r2SCAN predicts that Si on Ti's site in amorphous Ti42C17N41 (mean over sites) (remark: not checked against measurements; a learned potential made the glass; some hops end in hardly any well; some hops differ from the host atom's; sites were chosen for an easy hop of the host's atom) has a vacancy-hop activation energy relative to Ti self-diffusion (migration barrier difference minus binding energy) of -0.39 eV.
CCSD(T)//PBE0-D3(BJ) gives the gas-phase reaction PHMe2 → PMe2 + H a bond dissociation enthalpy at 298 K of 333.8 kJ/mol.
collision-limit rate theory on r2SCAN-D4//ωB97X-D3(BJ) gives the gas-phase reaction ScCl3 + HI → ScCl2I + HCl (remark: the same calculation in ωB97M-V missed its lab check on rates; no saddle was found, and the real rate may be far lower) an upper bound on log10(k∞/cm³ molecule⁻¹ s⁻¹) at 100 °C of -10.7, an upper bound on log10(k∞/cm³ molecule⁻¹ s⁻¹) at 200 °C of -10.4, an upper bound on log10(k∞/cm³ molecule⁻¹ s⁻¹) at 300 °C of -10.2 and an upper bound on log10(k∞/cm³ molecule⁻¹ s⁻¹) at 400 °C of -10.0.
transition-state theory on RPBE with r2SCAN+rVV10's prefactor predicts that a single adsorbed Ir atom on Ir(111) surface-alloyed with Sn to 25% of the top layer (remark: not checked against measurements; the added element's arrangement is assumed; the prefactor is assumed, and may be tenfold off) has a kex per path, adatom ↔ surface atom (T = 25 °C) of 210 s⁻¹, a kex per path, adatom ↔ surface atom (T = 100 °C) of 19000 s⁻¹, a kex per path, adatom ↔ surface atom (T = 250 °C) of 3.1e+06 s⁻¹ and a kex per path, adatom ↔ surface atom (T = 400 °C) of 5.2e+07 s⁻¹.
ωB97M-V//ωB97X-D3(BJ) gives dissociative electron attachment to gas-phase TiCl3(OCH2CF3) producing TiCl3⁻ and OCH2CF3 (remark: not checked against measurements) a thermochemical onset at 0 K of 1.60 eV.
r2SCAN gives interstitial O in amorphous In-Ga-Zn oxide (In:Ga:Zn = 4:2:3) (at a site where it rests at charge 0 as a peroxide ion, with O bonded to Ga at 1.92 Å, Zn at 2.08 Å, and O bonded to Zn at 1.94 Å, Zn at 1.99 Å, Fermi level at the conduction band minimum, against ½O2) (remark: a learned potential made the glass; not checked against measurements, and a related check on crystals missed; a single hole may be bound too weakly; one site in one model) a ΔEf (charge -1) of 0.46 eV.
scalar-relativistic r2SCAN gives the Na–Br pair (neutral atoms, isolated) (lowest state found, impact parameter b = 0, vs. Ecm) (remark: not checked against measurements) a turning-point distance for a collision energy of 1000 eV of 0.460 Å and a turning-point distance for a collision energy of 3000 eV of 0.3025 Å.
r2SCAN-D4//PBE0-D3(BJ) gives the gas-phase reaction Al(hfac)(CH3)2 → Al(CH3)2 + hfac (hfac: hexafluoroacetylacetonate) (remark: not checked against measurements) a ΔH_298K of reaction of 571.6 kJ/mol.